First-principles data

compound  symmetry  method  remark  maximum magnetic moment on an individual atom [Bohr magnetons]  saturation magnetic polarisation J_s [T]  E(lowest non-FM order) − E(FM) [meV per magnetic atom]
Gd₁₅TiSi₈O₄₀  P1  r²SCAN  the magnetic order is undecided  6.88  0.51  -2